DFT results

Task: estimate the r2SCAN+rVV10 with HSE06 band edges result for monolayer BiOCl on IrO2(110) (remark: the sheet didn't stay whole; this method failed a lab check: a barrier's change between two contacts, against spectra).
Answer: n-type SBH 0.189 eV

Task: estimate the r2SCAN with hybrid band edges result for Nb2Si2O9/InGaSb2 (remark: a learned potential made the glass; this method failed its lab check).
Answer: band offset CBM(Nb2Si2O9) − CBM(InGaSb2) 1.816 eV

Q: What does r2SCAN+rVV10 with HSE06 band edges give for a hexagonal CuS(0001)/scheelite CaWO4(112) stack (remark: this method failed a lab check: a barrier's change between two metals on one substrate)?
A: The n-type SBH is 1.90 eV and the p-type SBH is 3.68 eV.

Q: What does r2SCAN+rVV10 with HSE06 band edges give for a CsCl-type LiTl(100)/rhombohedral CrGeTe3(0001) stack (remark: this method failed a lab check: a barrier's change between two metals on one substrate)?
A: The n-type SBH is 0.28 eV and the p-type SBH is 0.28 eV.

Q: What does r2SCAN with hybrid band edges give for Sc0.7Y0.3O1.5/4H-SiC (remark: a learned potential made the glass; this method failed a lab check: barrier for electrons)?
A: The band offset CBM(Sc0.7Y0.3O1.5) − CBM(4H-SiC) is 0.539 eV.

Task: estimate the r2SCAN+rVV10 with HSE06 band edges result for a tetragonal VNi3(001)/orthorhombic ZnSb(100) stack (remark: this method failed a lab check: a barrier's change between two metals on one substrate).
Answer: n-type SBH 0.29 eV and p-type SBH 0.28 eV

Q: What does r2SCAN+rVV10 with HSE06 band edges give for a trigonal Sb2Te(0001)/orthorhombic TlI(001) stack (remark: this method failed a lab check: a barrier's change between two metals on one substrate)?
A: The n-type SBH is 0.88 eV.

Task: estimate the r2SCAN+rVV10 with HSE06 band edges result for an orthorhombic TiGe2(010)/orthorhombic PbCl2(001) stack (remark: this method failed a lab check: a barrier's change between two metals on one substrate).
Answer: n-type SBH 0.63 eV

Q: What does r2SCAN+rVV10 with HSE06 band edges give for a fcc Ni(100)/orthorhombic Bi2SiO5(100) stack (remark: this method failed a lab check: a barrier's change between two metals on one substrate)?
A: The n-type SBH is 1.23 eV.

Q: What does r2SCAN+rVV10 with HSE06 band edges give for a Rh(111)/LiTaO3(11−20) (lithium niobate structure) stack?
A: The n-type SBH is 1.86 eV.

Task: estimate the r2SCAN with HSE06 band edges result for ZrN/InGaP2(110) (remark: this method failed a lab check: a barrier's change between two contacts on one III–V crystal; this method failed a lab check: a barrier's change between two nitrides or other such compounds on Si or Ge).
Answer: n-type SBH 0.68 eV and p-type SBH 1.06 eV

Q: What does r2SCAN with HSE06 band edges give for Sc2Pt/ZnS(001) (remark: this method failed its lab check)?
A: The n-type SBH is 0.77 eV and the p-type SBH is 2.59 eV.